{"formula": "CeRhPb", "sg": "P-62m, #189", "xc": "HSE", "density of states within about 0.2 eV of the Fermi energy [states/eV per atom]": 0.618, "degree of spin polarisation around EF [%]": -3.66, "maximum site-projected spin moment [μ_B]": 0.985}